Formula; Space group; Method; Shear modulus [GPa]; Young's modulus [GPa]
NiPd5B; No. 8; r2SCAN; 44; 122
Ti3CrO; No. 221; r2SCAN; 50; 135